Computed values

According to r2SCAN with HSE06 band edges, Nb on the Si site in β-silicon nitride (P63/m, hexagonal) (remark: a further charge may be stable; this method missed its lab check) has a q_max (stable charge states) of 1 e.
According to r2SCAN meta-GGA, an ordered alloy with O on 1 of 8 N sites in titanium nitride (TiN) (Fm-3m, cubic) (neutral Ti8N7O cell of symmetry Fm-3m, in tension along [100], other stresses relaxed) has a transverse strain ε_[010] under an applied tensile strain of 1% of -0.2 %, a transverse strain ε_[010] under an applied tensile strain of 2.5% of -0.4 %, a transverse strain ε_[010] under an applied tensile strain of 5% of -0.9 %, a transverse strain ε_[010] under an applied tensile strain of 7.5% of -1.3 %, a transverse strain ε_[010] under an applied tensile strain of 10% of -1.6 % and a transverse strain ε_[010] under an applied tensile strain of 11.2% of -1.8 %.
At the PBEsol ΔSCF on HSE06 geometries level, a Si atom (bonded to 1 O at 1.65 Å and 3 Si at 2.33 to 2.37 Å; bonded to the added O; 1.9 Å into the Si from the Si/SiO2 interface at the channel's upper face) at interstitial O (charge 0; 0.8 Å into the Si from the Si/SiO2 interface at the channel's upper face) in a stack of HfO2 on Si(001) with an interfacial SiO2 layer (remark: atoms' shifts narrowly missed their lab check; one small model of the interface; the frozen core made Si's shifts 12% too large in test molecules) shows a Si 2p binding energy shift with respect to the same atom without the defect of 0.67 eV, a Si 2p initial-state shift referenced to the same atom without the defect of 0.42 eV and a final-state relaxation contribution to the Si 2p BE shift vs. the same atom with no defect of 0.25 eV.
At the r2SCAN meta-GGA level, C trapped at a vacancy of Nb in niobium disilicide (NbSi2) (P6222, hexagonal) (C adjacent to 4 Si) (remark: rough, from a coarse k-mesh) shows a defect relaxation volume of -0.6 Å^3.
According to HSE06 hybrid DFT, As on C's site next to interstitial C in C (Fd-3m) (charge +2, spin 1/2, about Cs symmetry, nucleus: C with 3 C at 1.40 to 1.49 Å and 1 As at 1.82 Å, 2.15 Å from the atom with the most spin) has an isotropic ¹³C hyperfine coupling constant of 78.2 MHz, an axial component b of the carbon-13 hyperfine tensor (A∥ = a + 2b) of 11.1 MHz, a local spin population from Voronoi analysis of 0.086 electrons, a s-projected spin magnetization within the atom's PAW sphere of 0.012 electrons and an integrated p spin density inside the atomic PAW sphere of 0.057 electrons.
At the r2SCAN on HSE06 geometries level, S on the O site paired with a vacancy on the Ga sublattice in monoclinic gallium oxide (charge 0, spin 1/2, on the Ga site with 4 O at a mean 1.84 Å and the O site with 3 Ga at a mean 1.87 Å, about C1 symmetry, nucleus: O with 3 Ga at 1.83 to 1.99 Å, 3.14 Å from the atom with the most spin) (remark: a lower, rearranged state exists; in a test radical the isotropic part was over 25% off the all-electron value) shows an isotropic part of the ¹⁷O hyperfine tensor of -5.83 MHz and an A_dip(¹⁷O) (A∥ = A_iso + 2A_dip) of -4.22 MHz.
According to RPBE//rev-vdW-DF2, the reaction CH3CH2OH* → CH2CH2OH* + H* on Mo(110) precovered with 1.7 C6H6 per nm² (1.75 nm² cell) (remark: not checked against measurements) has a ΔE_rxn (species adsorbed separately) of -0.18 eV.
At the r2SCAN ΔSCF level, a hydroxyl's O at interstitial H (charge -1; with two electrons trapped on metals) in In-Ga-Zn oxide (amorphous, 2:3:1 metal atomic ratio) (remark: a learned potential made the glass; without the cell's charged background, about 0.2 eV higher per unit of positive charge; some sites may ionize in a larger cell; some sites aren't minima in HSE06; some sites include a lasting rearrangement of the glass; most sites are probably less stable than at charge +1) shows a ΔE_B(O 1s) relative to the O average in the defect-free film (mean of the 3 sites coordinated to 3 In) of 0.84 eV, a mean O 1s binding-energy shift of the 7 sites coordinated by 1 In and 1 Ga, referenced to the mean for O in the defect-free film of 0.64 eV and a mean O 1s binding-energy shift of the 3 sites coordinated by 1 In and 1 Zn, referenced to the mean for O in the defect-free film of 0.63 eV.
At the r2SCAN ΔSCF on r2SCAN+rVV10 geometries level, a surface Pt atom (bonded to 9 Pt, and to Ti of the adsorbate; 0.1 Å above the adsorbate-free surface's top heavy atom) beside the adsorbed product of the step TiCl4 → TiCl3* + Cl* on clean (111) surface of platinum (0.94 nm⁻² coverage) (remark: its lab check passed, but had no case like this; the program warned about the relaxation's electronic state; the product may have lower forms) shows an E_B(Pt 4f7/2) (E_F = 0, calibrated to one experimental line) of 71.62 eV, a XPS chemical shift of Pt 4f7/2 from the substrate component of 0.56 eV, a Pt 4f7/2 BE shift from the substrate line (initial-state part only) of 0.15 eV and a final-state component of the Pt 4f7/2 CLS (referenced to the substrate line) of 0.41 eV.
At the r2SCAN meta-GGA level, Pd on Li's site in ferroelectric LiTaO3 (R3c) (remark: the spin is unsure) shows an unpaired electron number in the q = +3 state of 0.0, an unpaired electron number in the q = +2 state of 1, an unpaired electron number in the q = +1 state of 2, an unpaired electron number in the q = 0 state of 1, an unpaired electron number in the q = -1 state of 0.0 and a local magnetic moment on the Pd atom in charge state +2, within its PAW sphere of 0.61 μB.
According to rev-vdW-DF2, the reaction Al(iPr-amd)(C2H5)2* → Al(C2H5)2* + iPr-amd* on Al/Cu-terminated η2-CuAl(001) (axes b < c < a) (iPr-amd: N,N'-diisopropylacetamidinate) (remark: this method puts whole depositions too far uphill) has a ΔE_rxn (species adsorbed separately) of -0.57 eV.
At the r2SCAN+rVV10 level, polar orthorhombic (Pca21) ZrO2 with La on 6.25% of the cation sites and compensating vacancies on 1.56% of the O sites (Zr30La2O63 SQS (one configuration), (111) film strained biaxially by -1%, collective polarization reversal, o-t-o path) (remark: not checked against measurements) shows a barrier height for polarization switching of 49.3 meV per formula unit, an energy of the switched state relative to the initial state, with the dopant sites unchanged of 43.6 meV per formula unit, a ½ΔP on switching, c-axis component of 46.0 μC cm⁻² and an out-of-plane P_s of 27.1 μC cm⁻².